With LC-ωPBE-D3(BJ)/SMD//B3LYP-D4, we obtain for the aqueous cleavage of the Si-N bond of Si(CH3)(OH)2-NHSiH3 (a cluster model of SiCN) by HF with HCl (3 further explicit waters, etchant at 1 mol/L, its parts already together, an alternative to the lowest path found, direct path with no adduct) (remark: this method missed its lab check; ωB97M-V's Si-N barriers are far below those from measured etch rates) a Gibbs energy barrier at 25 °C (largest rise from the reactants or any minimum reached first) of 26.6 kJ/mol.

With r2SCAN+rVV10, we obtain for a free-standing (-111) slab of monoclinic (P21/c) Hf0.5Zr0.5O2 with 6 cation layers (Hf and Zr in alternate planes, bare, doped with 1 N for O and 1 F for O per 44 Å² cell, dopants in the middle layers) (remark: not checked against measurements) a shortest distance from F to N of 3.98 Å and a mean change in the bond vectors far from the dopants of 0.02 Å.

Calculations on Sb on Si's site next to a vacancy of Si in diamond cubic Si (space group Fd-3m) (in its lowest form at each charge) with DFT-r2SCAN (remark: the spin is unsure) yield a relaxation volume (charge -1, Fermi level at the valence band top) of -10.9 Å³, a relaxation volume (charge -1, Fermi level at the conduction band bottom) of -8.1 Å³, a slope of the formation energy with tensile biaxial strain in the (001) plane (charge -1, Fermi level at the valence band top) of 84 meV/%, a slope of the formation energy with tensile strain under uniaxial stress along [110] (charge -1, Fermi level at the valence band top, minimum over orientations) of -41 meV/% and a slope of the formation energy with tensile strain under uniaxial stress along [110] (charge -1, Fermi level at the valence band top, maximum over orientations) of 119 meV/%.

With DFT-HSE06, we obtain for H_i defect in amorphous In-La oxide, cation ratio In:La = 5:1 (averaged over sites) (remark: a learned potential made the glass; not checked against measurements; some of its traps are shallow in r2SCAN, and may ionise in a larger cell) an energy as a hydroxyl beside two trapped electrons less that as a hydride (charge -1) of -0.70 eV.